Simulation summary

Rb3NpPu3Te8 (R-3m); r2SCAN+rVV10; enthalpy of formation -1.37 eV/atom
BiRhSe (P21/c); r2SCAN meta-GGA; enthalpy of formation -0.44 eV/atom
Li2(OH)At (Pnma); r2SCAN meta-GGA; enthalpy of formation -1.48 eV/atom
TlReF6 (R-3m); r2SCAN meta-GGA; enthalpy of formation -2.30 eV/atom
Fr2Mg2S3 (C2/m); r2SCAN+rVV10; enthalpy of formation -1.54 eV/atom
FrRb3S2 (P-4m2); r2SCAN+rVV10; enthalpy of formation -1.20 eV/atom
SrAg3Ga2 (C2/m); r2SCAN meta-GGA; enthalpy of formation -0.24 eV/atom
ordered IrGa0.8Al0.2 (P4/mmm); r2SCAN meta-GGA; enthalpy of formation -0.55 eV/atom
Na2CuSnBr6 (R3); r2SCAN+rVV10; enthalpy of formation -1.05 eV/atom
C10H18O2 (C2); r2SCAN+rVV10; enthalpy of formation -0.25 eV/atom
Mg4Pt5Cu (P4/mmm); r2SCAN meta-GGA; enthalpy of formation -0.76 eV/atom
KBaGdWO6 (F-43m); r2SCAN meta-GGA; enthalpy of formation -2.95 eV/atom
La5ScMg4 (P4/mmm); r2SCAN meta-GGA; enthalpy of formation -0.08 eV/atom
MgNi4P3 (P4/mmm); r2SCAN meta-GGA; enthalpy of formation -0.58 eV/atom
La2Rh4Sn3As (P-4m2); r2SCAN meta-GGA; enthalpy of formation -0.84 eV/atom
Ti3FeN (Cmcm); r2SCAN meta-GGA; enthalpy of formation -0.88 eV/atom